Computed values

According to r2SCAN on HSE06 geometries, a Zn–Zr defect pair (Zn_Al–Zr_Al) in alpha-Al2O3 [R-3c, rhombohedral] (charge +1, spin 1/2, about C1 symmetry, nucleus: O with 3 Al at 1.86 to 2.02 Å, with the most spin) has a ¹⁷O C_Q of -9.50 MHz and a local spin population from Voronoi analysis of 0.567 electrons.

According to r2SCAN on HSE06 geometries, Lu on Hf's site next to Sn on Hf's site in monoclinic HfO2 [P21/c] (charge +1, spin 1, about C1 symmetry, nucleus: O with 3 Hf at 2.05 to 2.21 Å, 2.58 Å from the atom with the most spin) has a ¹⁷O C_Q of -2.33 MHz and a local spin population from Voronoi analysis of 0.118 electrons.